Task: estimate the DFT (r2SCAN) result for an In atom (bonded to 6 O; 3.31 Å from the defect) at an O vacancy (charge 0; the missing O was bonded to 1 In and 3 Zn; nearest metals Zn at 1.9 Å, In at 2.2 Å, Zn at 2.3 Å, Zn at 2.3 Å and In at 3.3 Å) in non-crystalline In-Zn oxide of metal composition In:Zn = 2:1 (remark: not checked against measurements; a learned potential made the glass; includes a lasting rearrangement of the glass; with the core hole its sign may differ).
Answer: initial-state In 1s core-level binding energy shift relative to the In average in the defect-free film -0.32 eV and In 1s binding energy shift in the initial-state approximation, relative to the same atom without the defect -0.15 eV

Task: estimate the DFT (r2SCAN) result for an In atom (bonded to 6 O; 3.96 Å from the defect) at an O vacancy holding one H (charge -1; as H on metal; the missing O was bonded to 2 In and 1 Ga; nearest metals In at 1.6 Å, Ga at 1.8 Å, In at 2.2 Å, In at 3.5 Å and In at 3.5 Å) in amorphous In-Ga oxide (In:Ga = 2:1) (remark: not checked against measurements; a learned potential made the glass; it may ionize in a larger cell; metals trap two of the electrons, and in HSE06 such forms are almost never as stable as charge +1; without the cell's charged background, about 0.2 eV higher per unit of positive charge; with the core hole its sign may differ).
Answer: initial-state In 1s core-level binding energy shift relative to the In average in the defect-free film -0.13 eV and In 1s binding energy shift in the initial-state approximation, relative to the same atom without the defect 0.11 eV

Task: estimate the DFT (r2SCAN) result for an In atom (with a share of the trapped electrons; neighbours O at 2.09, 2.10, 2.12 and 2.22 Å; nearest metal In at 2.90 Å; 1.9 Å from the defect) at an O vacancy (charge 0; the missing O was bonded to 4 In; nearest metals In at 1.9 Å, In at 1.9 Å, In at 2.3 Å, In at 2.4 Å and In at 3.8 Å) in non-crystalline In-Zn oxide of metal composition In:Zn = 5:1 (remark: not checked against measurements; a learned potential made the glass; it may ionize in a larger cell; with the core hole its sign may differ).
Answer: initial-state In 1s core-level binding energy shift relative to the In average in the defect-free film 0.25 eV and In 1s binding energy shift in the initial-state approximation, relative to the same atom without the defect 0.47 eV

Task: estimate the DFT (r2SCAN) result for an In atom (bonded to 6 O; 3.77 Å from the defect) at an O vacancy (charge 0; the missing O was bonded to 4 In; nearest metals In at 1.8 Å, In at 2.1 Å, In at 2.4 Å, In at 2.6 Å and In at 3.8 Å) in amorphous In-Ga-Zn oxide (In:Ga:Zn = 3:1:1) (remark: not checked against measurements; a learned potential made the glass; with the core hole its sign may differ).
Answer: initial-state In 1s core-level binding energy shift relative to the In average in the defect-free film 0.25 eV and In 1s binding energy shift in the initial-state approximation, relative to the same atom without the defect 0.20 eV

Task: estimate the DFT (r2SCAN) result for an In atom (bonded to 6 O; 2.77 Å from the defect) at interstitial H (charge -1; as H on metal; nearest metals Ga at 1.5 Å, In at 2.0 Å, In at 2.8 Å, Ga at 3.1 Å and In at 3.5 Å) in non-crystalline In-Ga oxide of metal composition In:Ga = 1:1 (remark: not checked against measurements; a learned potential made the glass; usually not the lowest form at this charge; without the cell's charged background, about 0.2 eV higher per unit of positive charge; with the core hole its sign may differ).
Answer: initial-state In 1s core-level binding energy shift relative to the In average in the defect-free film -0.16 eV and In 1s binding energy shift in the initial-state approximation, relative to the same atom without the defect 0.09 eV

Task: estimate the DFT (r2SCAN) result for an In atom (bonded to 6 O; 3.93 Å from the defect) at an O vacancy holding one H (charge -1; as H on metal; the missing O was bonded to 2 Ga and 1 Zn; nearest metals Ga at 1.5 Å, Ga at 1.5 Å, Zn at 2.1 Å, Zn at 3.5 Å and Zn at 3.6 Å) in amorphous In-Ga-Zn oxide (In:Ga:Zn = 1:4:1) (remark: not checked against measurements; a learned potential made the glass; metals trap two of the electrons, and in HSE06 such forms are almost never as stable as charge +1; without the cell's charged background, about 0.2 eV higher per unit of positive charge; with the core hole its sign may differ).
Answer: initial-state In 1s core-level binding energy shift relative to the In average in the defect-free film -0.42 eV and In 1s binding energy shift in the initial-state approximation, relative to the same atom without the defect 0.01 eV

Q: What does DFT (r2SCAN) give for an In atom (bonded to 6 O; 3.65 Å from the defect) at an O vacancy (charge +2; the missing O was bonded to 2 In and 1 Ga; nearest metals In at 2.0 Å, In at 2.3 Å, Ga at 2.5 Å, In at 3.1 Å and In at 3.4 Å) in amorphous InGaZnO_x (In/Ga/Zn molar ratio 2/1/1) (remark: not checked against measurements; a learned potential made the glass; includes a lasting rearrangement of the glass; without the cell's charged background, about 0.2 eV higher per unit of positive charge; with the core hole its sign may differ)?
A: The initial-state In 1s core-level binding energy shift relative to the In average in the defect-free film is 0.53 eV and the In 1s binding energy shift in the initial-state approximation, relative to the same atom without the defect is 0.26 eV.

Q: What does DFT (r2SCAN) give for an In atom (bonded to 4 O; to 5 O without the defect; 3.63 Å from the defect) at an O vacancy (charge +2; the missing O was bonded to 2 In and 1 Zn; nearest metals Zn at 1.7 Å, In at 2.5 Å, In at 2.6 Å, In at 3.4 Å and In at 3.5 Å) in amorphous In-Ga-Zn oxide (In:Ga:Zn = 10:1:1) (remark: not checked against measurements; a learned potential made the glass; without the cell's charged background, about 0.2 eV higher per unit of positive charge; with the core hole its sign may differ)?
A: The initial-state In 1s core-level binding energy shift relative to the In average in the defect-free film is 0.39 eV and the In 1s binding energy shift in the initial-state approximation, relative to the same atom without the defect is 0.21 eV.